Simulation summary

According to DFT (PBE), ScInO3 (space group R32) (remark: without LO-TO splitting) has a highest zone-center phonon frequency of 591 cm⁻¹.

At the DFT-LDA level, zinc blende AlP (space group F-43m, No. 216) shows a volume of 20.0 Å³ per atom.